The reaction C6H15Si* + H2 → C6H16Si + H* at a full inhibitor layer of butyl(dimethylamino)dimethylsilane (bound by SiMe2(nBu)(NMe2) + H* → SiC6H15* + C2H7N; 0.7 per nm²) on methylated amorphous SiO$_{2}$ with 2.8 Si-CH$_{3}$/nm² and 1.4 OH/nm² (model of SiOCH) (1.45 nm² periodic slab model) was studied in r2SCAN+rVV10 (remark: one patch of a glass that a learned potential made; the slab may have a lower form), where its Bader charge of the reacting O atom at the transition state equals -1.56 e and its Bader charge of the reacting Si atom at the transition state equals 2.94 e.